Calculated properties

compound	symmetry	system	theory	remark	mean outward shift of the defect site's first shell of neighbours [Å]	largest shift of a host atom [Å]
GeSiO₄	Pmmm	neutral Ge monovacancy (VGe) (site 1 of 2), 36-atom supercell	PBEsol	-	0.052	0.097
KRbSn2O3	R-3m	neutral Sn vacancy, 28-atom cell	PBE	-	0.299	0.566
Ge3Si3N8	P-6	neutral Ge-on-Si antisite, 28-atom cell	PBEsol	-	0.082	0.094
AlIn₃N₃P	Pm	neutral P on the In site (PIn) (site 2 of 3), 32-atom supercell	PBEsol	-	-0.407	0.923
SnSiGe₂	Pm	neutral Sn monovacancy (VSn) (site 1 of 3), 24-atom supercell	r2SCAN	-	-0.250	0.482
alpha-lithium oxide	-	neutral O monovacancy (VO), 48-atom supercell	PBEsol	-	0.079	0.079
HfSi₅N₈	I-4	neutral Si monovacancy (VSi) (site 2 of 2), 28-atom supercell	r2SCAN	doubtful: the cell, or its vacuum, may be too small for this result	0.597	1.061
VNbTaN₃	P3	neutral Nb monovacancy (v(Nb)), 36-atom supercell	PBEsol	-	0.009	0.046
wurtzite GaAs	P63mc	neutral Ga vacancy, 36-atom cell	PBEsol	-	-0.276	0.338
Al₂Mg	Fd-3m	neutral Al on the Mg site (AlMg), 48-atom supercell	PBEsol	-	-0.017	0.033
TiZr₂HfO₈	I-4	neutral Hf on the Zr site (HfZr) (8-fold site), 24-atom supercell	PBEsol	-	-0.015	0.021
Hg₃Li	P6₃/mmc	neutral Li monovacancy (VLi), 24-atom simulation cell, +1.2% equibiaxial strain parallel to (0001)	PBEsol	-	-0.032	0.054
Zr₂S₃Se	P3m1	neutral Se on the S site (SeS) (site 2 of 3), 24-atom supercell	PBE+D3(BJ)	-	0.084	0.244
WMoN2	Pmm2	neutral N vacancy (next to 2 Mo and 4 W), 32-atom cell	LDA	-	-0.020	0.053
skutterudite-type nickel triphosphide	-	neutral P monovacancy (VP), 32-atom supercell	PBEsol	-	-0.022	0.184
Au₄Y₃	R-3	neutral Au monovacancy (VAu) (site 3 of 3), 28-atom supercell	r2SCAN	-	-0.024	0.305
CoV2O4	Fd-3m	neutral O vacancy, 28-atom cell	PBEsol	doubtful	-0.284	0.766
Pb6SnSe7	I4/mmm	neutral Se vacancy (site 2 of 4), 28-atom cell	PBE	-	-0.049	0.455
BiSb₃STe₅	Cm	neutral Te monovacancy (VTe) (site 1 of 5), 30-atom supercell	PBE+D3(BJ)	-	-0.236	0.416
TaZrC₂	R-3m	neutral Ta monovacancy (VTa), 28-atom supercell	PBE	-	0.111	0.119
hafnium germanate (HfGeO₄)	Cmmm	neutral Ge monovacancy (VGe), 24-atom supercell	PBE	-	0.290	0.645
Mo4S7Se	P3m1	neutral Se-on-Mo antisite (site 2 of 4), 48-atom cell	PBE+D3(BJ)	-	0.073	0.120
Bi₃Sb₃Se₄Te₅	P1	neutral Bi on the Te site (BiTe) (next to 1 Bi and 2 Sb), 30-atom supercell	r2SCAN+D3(BJ)	-	-0.146	0.288
SiGe	Imm2	neutral Si monovacancy (VSi), 32-atom supercell	PBEsol	-	-0.235	0.345
stannite copper cadmium tin selenide	-	neutral Sn monovacancy (VSn), 32-atom supercell	PBEsol	-	-0.256	0.256
Sc2Ga2AlN5	R-3m	neutral Sc-on-Al antisite, 40-atom cell	PBEsol	-	0.067	0.071
Mg₆O₅S	P2/m	neutral Mg monovacancy (VMg) (site 2 of 4), 24-atom supercell	PBEsol	-	0.051	0.468
Al₅Mo	P6₃22	neutral Al monovacancy (VAl) (site 3 of 3), 36-atom supercell	r2SCAN	-	-0.019	0.127
hexagonal sodium bismuthide	P6₃/mmc	neutral Na monovacancy (VNa) (9-fold site), 24-atom supercell	PBEsol	-	-0.209	0.340
PdCo	R-3m	neutral Pd on the Co site (PdCo), 32-atom supercell	PBE	-	0.053	0.057
rutile titanium dioxide	P4₂/mnm	neutral O monovacancy (VO), 24-atom supercell	PBEsol	-	0.332	0.394
SnSi₃	Pmn2₁	neutral Si monovacancy (VSi) (next to 4 Si), 32-atom supercell	r2SCAN	-	-0.594	2.248